Simulation summary

RuNi [P4/mmm, #123] by DFT (PBEsol) -> elastic Debye temperature 501.6 K
SnSi₃ [Cmcm, #63] by PET-OMat-S (machine-learned potential) -> elastic Debye temperature 405.2 K